Simulation summary

Task: estimate the r2SCAN+rVV10//rev-vdW-DF2 result for AlH(CH3) adsorbed on the Cl-precovered (8.6 nm⁻²), Al/Sc-terminated Al3Sc(111) surface (simulation cell of 1.16 nm² in the surface plane) (remark: the same calculation in rev-vdW-DF2 missed its lab check on clean surfaces; an adsorbed state may be short-lived).
Answer: formation energy (against Al(s) and CH4(g)) 0.00 eV

Task: estimate the rev-vdW-DF2 result for incoming H atom adsorbed on Mo(321) with 3.6 N(CH3)2 per nm² already on the surface (simulation cell of 1.11 nm² in the surface plane) (remark: this method missed its lab check on clean surfaces).
Answer: formation energy (against H2(g)) -0.83 eV and change in adsorption energy from the clean surface (positive if weaker) -0.07 eV

Q: What does RPBE//rev-vdW-DF2 give for P atom adsorbed on the Al-terminated NiAl(100) surface (remark: the same calculation in rev-vdW-DF2 missed its lab check)?
A: The formation energy (against PH3(g) and H2(g)) is -1.74 eV.

Task: estimate the RPBE//rev-vdW-DF2 result for Rh(cod)Cp adsorbed on Rh(111) precovered with 7.6 CO per nm² (1.57 nm² cell, cod: 1,5-cyclooctadiene) (remark: the same calculation in rev-vdW-DF2 missed its lab check on clean surfaces).
Answer: formation energy (against Rh(cod)Cp(g)) 0.12 eV and change in adsorption energy from the clean surface (positive if weaker) -0.06 eV